First-principles data

1. F5KPd [P2_12_12_1, no. 19], wavelength: 193: HSE06 HSE06 refractive index at 193 nm 2.28, Δn at 193 nm (HSE06 bands) 0.128
2. CrO6OsPb2 [R-3, no. 148], wavelength: 193: HSE06 HSE06 refractive index at 193 nm 2.73, Δn at 193 nm (HSE06 bands) 0.066